Calculated properties

We ran PET-OMAD-S (machine-learned potential) on Zr4PtCu in I422 and found that its lowest ω_opt(Γ) (< 0 if imaginary) is 80.79 cm⁻¹.
We ran DFT-PBEsol on mazorite (Ba3O8P2) ([1-100], [11-20] shear strain component = +6.75%) and found that its lowest ω_opt(Γ) (< 0 if imaginary) is 54.47 cm⁻¹, its average high-frequency dielectric constant is 3.381 and its long-wavelength refractive index n∞ averaged over polarisation directions is 1.839. When unstrained Ba3O8P2 (R-3m) is measured, the refractive index is 1.514 (at 589 nm, least principal value).
We ran DFT-PBEsol on Mg6GeO8 in Fm-3m and found that its lowest ω_opt(Γ) (< 0 if imaginary) is 206.6 cm⁻¹, its average high-frequency dielectric constant is 3.162, its average κL at 300 K is 14.34 W m⁻¹ K⁻¹, its direction-averaged lattice contribution to the thermal conductivity at 300 K with every element isotopically pure is 14.75 W m⁻¹ K⁻¹, its long-wavelength refractive index n∞ averaged over polarisation directions is 1.778 and its birefringence Δn (ne − no) is 0.000.
We ran DFT-r2SCAN on BiF4K in #123 and found that its lowest ω_opt(Γ) (< 0 if imaginary) is 53.17 cm⁻¹.